With AM05, we obtain for CdO₂Zn (P4̄m2) an atomic volume of 13.8 Å³/atom.
With PBE, we obtain for PrSbTe (P4/nmm) an atomic volume of 30.1 Å³/atom.